DFT results

When trigonal ordered In0.5Ga0.25Al0.25P (space group P3m1, no. 156) is calculated with r2SCAN meta-GGA, the V/N is 23.0 A^3/atom.

We ran r²SCAN+rVV10 on isoferroplatinum (Pt3Fe) and found that its magnetic moment is 1.20 μB per atom. When Pt3Fe (disordered, Fm-3m) is measured, the saturation moment per atom is 1 μB (disordered by plastic deformation, 24.9 at.% Fe).

When tetragonal Ti4ZrC4 (space group I4/m, no. 87) is calculated with GGA-PBEsol, the V/N is 11.6 A^3/atom.

We ran r2SCAN meta-GGA on NbMoB2 (space group Amm2) and found that its EPC constant λ is 0.546 and its electron mean free path at 300 K is 7.162 nm.

We ran HISS on ZrNbGaC (space group P-6m2) and found that its V/N is 15.3 A^3/atom.

When rhombohedral NbZrCN (space group R3m, no. 160) is calculated with r2SCAN meta-GGA, the lattice parameter along the a axis is 3.210 Å, the unit-cell parameter c is 15.79 Å, the density ρ is 7.433 g/cm³ and the mean nearest-neighbour (NN) spacing is 2.249 Å.

We ran GGA-PBEsol on tetragonal calcium orthostannate (Ca2SnO4) (space group I4/mmm, no. 139) (remark: without LO-TO splitting) and found that its highest Γ-point phonon frequency is 758 cm^-1.

When Cd2Zn4TeSSe4 (space group P1) is calculated with GGA-PBEsol, the harmonic mean of the directional hole effective masses is 0.208 m0, the Hill shear modulus is 23.23 GPa, the Young's modulus E in the Hill approximation is 61.60 GPa, the highest Γ-point phonon frequency of the simulation cell is 286.8 cm^-1, the formation energy referenced to the Cm phases of CdZn2SSe2 and CdZn2TeSe2 is 6.524 meV/atom and the Poisson's ratio (Hill) is 0.326.

When Si2CN4 (space group Aea2) is calculated with HISS, the V/N is 13.1 A^3/atom.

We ran SG4 on orthorhombic Ca2AgPtIn4 (space group Amm2, no. 38) and found that its density of electronic states g(E) within roughly 0.4 eV on either side of the Fermi level is 0.382 states/eV per atom.

When rhombohedral Pb2Zn3Se4Te (space group R3m, no. 160) is calculated with HSE06 hybrid DFT, the calculated energy gap is 0.61 eV.

When trigonal Sc3Zn2Ga (space group P-3m1, no. 164) (+1.6% biaxial strain parallel to (0001)) is calculated with r2SCAN meta-GGA, the out-of-plane strain ε_⊥ for the (0001) orientation is -0.485 %.